{"formula": "Mg4Co", "sg": "C2/c", "case": "(001) surface, 11.7 Å film", "xc": "LDA", "calculated band gap [eV]": 0.0}
{"formula": "Sc2ZrNi4Si4", "sg": "#71", "case": "Ga substitutional on Si (Ga_{Si}) (6-fold site), 1/16 substitution", "xc": "HSE", "density of states within about 0.4 eV of the Fermi level [states/eV per atom]": 0.362}
{"formula": "PtTeSe4", "case": "Li substituting for Pt in a sheet, 25% Li", "xc": "r2SCAN+SOC", "calculated widest gap near the Fermi level [eV]": 0.851, "calculated gap between filled and empty levels [eV]": 0.000}
{"formula": "BaBiO3", "sg": "#146", "case": "Se substitutional on Bi (Se_{Bi}) (site 2 of 2), 1/8 substitution", "xc": "r²SCAN", "remark": "doubtful: two programs disagree under PBEsol", "net spin moment of the cell [μB]": 1}
{"formula": "ordered PbSe0.25Te0.75", "sg": "#6", "xc": "r²SCAN", "lattice constant a [Å]": 7.744, "lattice constant b [Å]": 4.471, "lattice constant c [Å]": 8.042}
{"formula": "ordered Cd0.25Zn0.75S0.75Se0.25", "sg": "#156", "case": "neutral Cd vacancy (V_{Cd}), 32-atom cell, μi = μi(pure element)", "xc": "MACE-MPA-0 (machine-learned potential)", "formation energy [eV]": 2.7}
{"formula": "LaAg2Al2", "sg": "#129", "case": "(100) slab, 8.8 Å thick film", "xc": "HSEsol", "calculated band gap [eV]": 0.0}
{"formula": "Ag3GeS4", "sg": "#121", "case": "neutral He interstitial defect (He_{i}), 32-atom cell, μi = μi(pure element)", "xc": "r2SCAN+SOC", "remark": "doubtful: it includes the strain energy of another functional's geometry", "formation energy [eV]": 0.6}
{"formula": "PtPd8Zn2", "sg": "#12", "case": "(100) slab, 6.7 Å thick film", "xc": "mBEEF", "calculated band gap [eV]": 0.0}
{"formula": "ordered ZnS0.2Se0.8", "sg": "#82", "case": "I substitutional on Se (I_{Se}), 1/16 substitution", "xc": "r²SCAN", "substitution energy [eV]": 2.3}
{"formula": "Ti2WCuAl8", "sg": "#38", "case": "Ga substitutional on Al (Ga_{Al}) (next to 8 Al, 1 Cu, 2 Ti and 1 W), 1/24 substitution", "xc": "HSE", "density of states within about 0.4 eV of the Fermi level [states/eV per atom]": 0.318}
{"formula": "CaHg2", "sg": "#191", "case": "neutral Hg vacancy (V_{Hg}), supercell size: 36 atoms", "xc": "TM", "density of states within about 0.4 eV of the Fermi level [states/eV per atom]": 0.534}
{"formula": "Ag4CuZn5", "sg": "P4/mmm", "case": "(110) surface, 8.4 Å film", "xc": "GGA-PBEsol", "work function [eV]": 4.6}
{"formula": "LaNi2In", "sg": "Pmma", "case": "Mg substituting for In, 1 in 8", "xc": "r²SCAN", "substitution energy [eV]": 0.7}
{"formula": "HfTiAs", "sg": "I4/mmm", "xc": "PBEsol+DMFT", "largest lasting moment of a d shell in the paramagnet [μB]": 0.194, "largest instantaneous moment of a d shell [μB]": 1.639, "mass enhancement of the quasiparticles": 1.187}
{"formula": "Na2PdS2", "sg": "#36", "case": "O substitutional on S (O_{S}) (5-fold site), 1/20 substitution", "xc": "MACE-MPA-0 (machine-learned potential)", "substitution energy [eV]": -0.2}
{"formula": "InGaP2", "sg": "R-3m", "xc": "HSE", "calculated band gap [eV]": 0.6, "experiment": "InGaP2 (phase not stated): band gap 1.83 eV (p-type layer in tandem cell)"}
{"formula": "Ge2SbS3", "sg": "#2", "case": "neutral Ge vacancy (V_{Ge}) (3-fold site), 36-atom cell, μi = μi(pure element)", "xc": "HSE", "remark": "doubtful: it includes the strain energy of another functional's geometry", "formation energy [eV]": 0.8}
{"formula": "EuRhAl4Si2", "sg": "#123", "case": "neutral Rh vacancy (V_{Rh}), supercell size: 32 atoms", "xc": "GGA-PBEsol", "mean outward shift of the defect site's first shell of neighbours [Å]": -0.047, "largest shift of a host atom [Å]": 0.047}
{"formula": "BaCu4P2", "sg": "C2/m", "case": "(110) surface, 7.6 Å film", "xc": "MS0", "work function [eV]": 4.4}
{"formula": "ordered Sc0.75Ga0.25N", "sg": "#12", "case": "Si substitutional on Ga (Si_{Ga}), 1/4 substitution", "xc": "SevenNet-l3i5 (machine-learned potential)", "substitution energy [eV]": -0.5}
{"formula": "CuCoNiS4", "sg": "#74", "case": "neutral Cu antisite on the Ni site (Cu_{Ni}), 28-atom cell, μi = μi(pure element)", "xc": "HSE", "remark": "doubtful: it includes the strain energy of another functional's geometry", "formation energy [eV]": 2.1}
{"formula": "ZrTa2Al4", "sg": "#139", "case": "neutral Al antisite on the Zr site (Al_{Zr}), 28-atom cell, μi = μi(pure element)", "xc": "r2SCAN+SOC", "formation energy [eV]": 3.2}
{"formula": "ZrSbSe", "sg": "#12", "xc": "v2-sregTM", "density of states within about 0.4 eV of the Fermi level [states/eV per atom]": 0.224}
{"formula": "IrZnIn2", "sg": "#194", "xc": "GGA-PBEsol", "volume [Å³/atom]": 18}
{"formula": "Zr2Ag2In3Sn", "sg": "#69", "xc": "r²SCAN", "formation energy [eV/atom]": -0.3}
{"formula": "A15 Mo3Ge", "case": "Ti substitutional on Mo (Ti_{Mo}), 1/24 substitution", "xc": "r²SCAN", "lattice constant a [Å]": 4.933, "mean distance from the doped site to its 14 nearest neighbours [Å]": 2.861, "change in volume per atom [%]": -0.071}
{"formula": "TaSiP", "case": "(100) film, about 8 Å thick (on the ordered crystal's own axes), with Nb for the outermost Ta", "xc": "r²SCAN", "work function [eV]": 4.6}
{"formula": "Mn2GeBr6", "sg": "#12", "case": "Cr substitutional on Mn (Cr_{Mn}), 1/8 substitution", "xc": "rVV10", "remark": "doubtful: it relaxed to a cell whose proportions differ from the given one's by over 8%", "substitution energy [eV]": 0.6}
{"formula": "chalcopyrite-type CuPN2", "case": "Pt substitutional on Cu (Pt_{Cu}), 1/8 substitution", "xc": "SevenNet-l3i5 (machine-learned potential)", "substitution energy [eV]": 2.6}
{"formula": "Nb2Pt", "case": "(101) thin film, about 12 Å thick, with hafnium in place of the outermost niobium", "xc": "HSE", "calculated band gap [eV]": 0.0}
{"formula": "In2Ga2STe5", "sg": "Cm", "case": "(010) surface, 6.2 Å film", "xc": "PET-OMat-S (machine-learned potential)", "remark": "doubtful: the cells may differ in a second way, such as a distortion that only some of them made, so their differences needn't come from the stated change", "surface energy [J/m2]": 0.3}